DFT results

r2SCAN+rVV10 predicts that the band of the symmetric stretch of H bonded to B and Si (mixed with the antisymmetric stretch of H bonded to B and Si; one mode per cell) at the reacting site after the step B2H6(g) → BH3* + BH3(g) (at the two atoms of one dimer (bare Si and bare Si)) on otherwise H-covered Si(001)-2×1 (2.4 nm² cell) (remark: the product may have lower forms) has a wave number (harmonic) of 1730 cm^-1 and a harmonic wavenumber after deuteration (H → D) of 1245 cm^-1.
RPBE at r2SCAN's lattice gives the (Al_Ga + H_i) complex in GaN (gallium(III) nitride) (charge +1, Cs symmetry, local vibrational mode: the highest of 6, mainly a stretch of N-H) a wave number within the harmonic approximation of 3516 cm^-1.
DFT-PBEsol predicts that the band of the antisymmetric deformation of CH3 bonded to Si (4 modes per cell) at the reacting site after the step O-H* + SiMe2(NMe2)2 → O-SiMe2(NMe2)* + HNMe2 on hydroxylated monoclinic HfO2(-111), with 2.3 terminal OH and 2.3 bridging OH per nm² (1.3 nm² cell) (remark: such values missed their lab check in r2SCAN+rVV10; the product may have lower forms) has an intensity-weighted band centre (harmonic) of 1399 cm^-1.
r2SCAN+rVV10 predicts that the band of the Hf-N stretch of N bonded to two C and Hf (mixed with the skeletal bend at N bonded to two C and Hf; rock of CH3 bonded to N; the 3rd highest in wavenumber of 3 such; one mode per cell) at the reacting site after the step O-H* + Hf(NEtMe)4 → O-Hf(NEtMe)3* + HNEtMe on amorphous SiO2 with a surface OH density of 4.1 nm⁻² (1.5 nm² cell) (remark: such values missed their lab check in r2SCAN+rVV10; one small patch, and a learned potential made the glass; the product may have lower forms) has a wave number (harmonic) of 497 cm^-1 and a harmonic wavenumber after deuteration (H → D) of 448 cm^-1.
RPBE at r2SCAN's lattice gives C on N's site next to interstitial H in beta-Si3N4 [P63/m] (charge 0, Cs symmetry, local vibrational mode: the 2nd highest of 2, a bend or wag of H across its bond to C) (remark: may lie within the host's longitudinal optical band) a wave number within the harmonic approximation of 1144 cm^-1.
PBEsol at r2SCAN's lattice predicts that the (Ga_Hf + H_i) complex in HfZrO4 (hafnium zirconate) [Pc, monoclinic] (polar orthorhombic phase, Hf and Zr in alternate (001) planes, charge 0, C1 symmetry, local vibrational mode: the highest of 2, mainly a stretch of O-H) has a wave number within the harmonic approximation of 3219 cm^-1.
r2SCAN+rVV10 predicts that a gain peak (mostly the bend of OH bonded to two Al and Hf; the higher in wavenumber of 2 such) in the infrared difference spectrum (after less before, reacting groups only, field normal to the surface, 20 cm-1 line width) of the step O-H* + HfI4 → O-HfI3* + HI on surface-hydroxylated α-Al2O3(0001) with bridge-bonded OH at an areal density of 15.3 nm⁻² (1.4 nm² cell) (remark: such values missed their lab check in r2SCAN+rVV10; the product may have lower forms) has a wave number (harmonic) of 1120 cm^-1.
DFT-PBEsol predicts that the band of the C-H stretch of CH3 bonded to N (the lower in wavenumber of 2 such; 2 modes per cell) at the reacting site before the step NMe2* + H* → HNMe2 (earlier: HNMe2 dissociates at a bond to H) on pristine Ru(0001) (1.0 nm² cell) (remark: such values missed their lab check in r2SCAN+rVV10) has an intensity-weighted band centre (harmonic) of 2644 cm^-1.